DFT-r2SCAN predicts that B₂O₆PbSi (R3̄) has a mh* (harmonic average over directions) of 1.478 m_0. DFT-PBEsol gives In₃S₆Sc₂Y (C2/m) (remark: doubtful) a CBM effective mass of 1.00 m_0. DFT-PBEsol gives LiAsN2 (I-42d) a static εr of 10. DFT-r2SCAN predicts that Pt₅Ta (Cmmm) (at a pressure of 2 GPa) has a DOS within ~0.2 eV of EF of 0.692 states/eV per atom. DFT (LDA) predicts that AlSnTe3 (P-31m) has a lowest optical phonon frequency at Γ (imaginary shown as negative) of 30.50 cm-1. DFT-PBEsol gives CdHgTe₄Zn₂ (P4̄m2) a Debye temperature from elastic wave velocities of 179.1 K. DFT-r2SCAN predicts that CuAl3Ga2O8 (Imm2) has a calculated density of 5.067 g/cc, a mean nearest-neighbor separation of 1.874 Å, a lattice parameter a of 5.692 Å, a b-axis length of 5.827 Å, a c of 8.140 Å and a mean bond length at the Ga site for 4-fold coordination of 1.959 Å. SevenNet-0 (machine-learned potential) predicts that ZrAuLi (I4mm) (remark: doubtful: it relaxed to a cell whose proportions differ from the given one's by over 8%) has a lowest optical phonon frequency at Γ (imaginary shown as negative) of 104.8 cm-1.